Computed values

formula	case	method	remark	ΔE_ads for the molecularly adsorbed state (negative = stable) [eV]
OH-terminated amorphous SiO2 (4.1 OH nm⁻²)	methoxo(methyl)bis(methylcyclopentadienyl)hafnium adsorbed on a full inhibitor layer of trimethoxy(propyl)silane (bound by Si(nPr)(OMe)3 + H* → SiC5H13O2* + CH4O; 2.8 per nm²), less one molecule per cell,, cell footprint 1.45 nm²	HSE06-D3(BJ)//r²SCAN+rVV10	not checked against measurements; one patch of a glass that a learned potential made; the slab has a lower form	-0.90